Calculated properties

Crystal  Symmetry  System  Functional  Remark  Result
*Mo(CH2CHCHCH2)3 → *Mo(CH2CHCHCH2)2(CH2CHCCH2) + *H on NH*-precovered Mo(110), 9.1 NH* nm⁻²  -  in-plane cell area 1.75 nm²  r2SCAN+rVV10//rev-vdW-DF2  the same calculation in rev-vdW-DF2 missed its lab check on clean surfaces' barriers; the layer has a lower arrangement that the search missed; any barrier to entering the layer is left out  apparent activation energy relative to the gas-phase reactant -1.22 eV
SiC  F-43m  W on Si's site at the C core of the 90° Shockley partial, Burgers vector 1/6⟨112⟩, line along ⟨110⟩, glide plane (111), core structure: glide set, with the double-period reconstruction, one defect per 12.3 Å of line  HSE06 on r2SCAN geometries  the same calculation in r2SCAN missed its lab check in Si  binding energy to the dislocation (positive = attractive) for a mid-gap Fermi level, charge state 0 at the core and +1 in the bulk 1.48 eV; defect–dislocation binding energy for q = +2, positive for attraction 0.79 eV; defect–dislocation binding energy for q = +1, positive for attraction 1.08 eV; defect–dislocation binding energy for q = 0, positive for attraction 2.13 eV
gaseous CuCl(NMe3)  -  name: chloro(trimethylamine)copper  binary-encounter-Bethe (BEB) theory on Hartree-Fock orbitals with an ωB97M-V threshold  not checked against measurements; its ionization threshold is unsure  total electron impact ionisation cross-section at 10 eV 0.161 Å²; total electron impact ionisation cross-section at 12 eV 0.831 Å²; total electron impact ionisation cross-section at 15 eV 2.01 Å²; total electron impact ionisation cross-section at 20 eV 4.86 Å²
surface dissociation step Ru(OH)* + * → RuO* + H* on Al/Ru-terminated RuAl(110)  -  -  optB88-vdW//rev-vdW-DF2  this method puts whole depositions too far uphill  reaction energy E_rxn, non-interacting separate adsorbates 0.01 eV